Crystal; Space group; Functional; Result
Mg3Ag2Ga2; #71; r2SCAN; "nearest neighbours (Ga–Ga) 2.52 Å; nearest neighbours (Ag–Ga) 2.62 Å; nearest neighbours (Mg–Ag) 2.85 Å; nearest neighbours (Mg–Ga) 2.91 Å"
Na2Mn(AsO4)(CO3); #11; r²SCAN+U; "nearest neighbours (C–O) 1.25 Å; nearest neighbours (As–O) 1.67 Å; nearest neighbours (Mn–O) 1.93 Å; nearest neighbours (Na–O) 2.23 Å"
BiI2Br; C2/m; r²SCAN+rVV10; "nearest neighbours (Bi–Br) 2.91 Å; nearest neighbours (Bi–I) 3.06 Å"
BiCrPaO6; #163; r2SCAN; "nearest neighbours (Cr–O) 1.93 Å; nearest neighbours (Pa–O) 2.17 Å; nearest neighbours (Bi–O) 2.39 Å"
Mg3Zn9Al2; #71; r2SCAN; "nearest neighbours (Zn–Zn) 2.46 Å; nearest neighbours (Zn–Al) 2.59 Å; nearest neighbours (Mg–Zn) 2.86 Å"
C13H13AgN4O4S; #2; r²SCAN+rVV10; "nearest neighbours (C–S) 1.77 Å; nearest neighbours (Ag–N) 2.26 Å"
CoCrSbO6; P42nm; r²SCAN+U; "nearest neighbours (Co–O) 1.91 Å; nearest neighbours (Cr–O) 1.91 Å; nearest neighbours (Sb–O) 1.97 Å"
Y2Sc3S4; #164; r2SCAN; "nearest neighbours (Sc–S) 2.60 Å; nearest neighbours (Y–S) 2.72 Å"
NbIrZn2; #59; r2SCAN; "nearest neighbours (Zn–Zn) 2.55 Å; nearest neighbours (Nb–Ir) 2.58 Å"
Tl2Au2PuSe4; C2/m; r²SCAN+rVV10; "nearest neighbours (Au–Se) 2.56 Å; nearest neighbours (Pu–Se) 2.85 Å; nearest neighbours (Tl–Se) 3.22 Å"
SmIr2Si2; P4/nmm; r2SCAN; "nearest neighbours (Ir–Si) 2.39 Å; nearest neighbours (Sm–Ir) 3.15 Å"
Zr12In3Ga; #123; r2SCAN; "nearest neighbours (Zr–Ga) 3.06 Å; nearest neighbours (Zr–Zr) 3.06 Å; nearest neighbours (Zr–In) 3.14 Å"
Sr3RhPd; P21/c; r2SCAN; "nearest neighbours (Rh–Rh) 2.59 Å; nearest neighbours (Pd–Pd) 2.82 Å; nearest neighbours (Sr–Rh) 3.02 Å; nearest neighbours (Sr–Pd) 3.13 Å"
ZnGa12Al7; #148; r2SCAN; "nearest neighbours (Ga–Al) 2.62 Å; nearest neighbours (Zn–Al) 2.79 Å"
Cs2KAlP2; #72; r²SCAN+rVV10; "nearest neighbours (Al–P) 2.45 Å; nearest neighbours (K–P) 3.18 Å; nearest neighbours (Cs–P) 3.46 Å"
CrP4O11; #14; r²SCAN+U; "nearest neighbours (P–O) 1.45 Å; nearest neighbours (Cr–O) 2.03 Å"